DFT results

- Ti2Fe (space group I4/mmm, No. 139): r2SCAN meta-GGA formation enthalpy -0.09 eV per atom
- MnSb3(PO4)4 (space group Pm): r²SCAN+U bulk modulus of elasticity 27.5 GPa
- Y5Sb3 (space group Pnma): r²SCAN+rVV10 mean Bader atomic volume of yttrium 19.3 Å³, mean Bader atomic volume of antimony 41.7 Å³
- NiH2I2 (space group C2/m, No. 12): r²SCAN+U+rVV10 shifted to the HSE06 gap calculated absorption onset relative to the band gap 0.28 eV, direct optical absorption onset E_onset at 10 μm⁻¹ 2.98 eV, absorption coefficient at 589 nm from direct transitions 0.00 per μm, maximum theoretical PV efficiency for a 0.5-micrometer-thick absorber (direct absorption only) 7.7 %